Simulation summary

Sn2Se3 (space group Pnma), (001) surface, 14.3 Å film by r2SCAN+rVV10 => calculated band gap 0.64 eV
K2AuCoO4 (space group Amm2), (010) surface, 4.4 Å film by DFT-PBEsol => calculated band gap 0.20 eV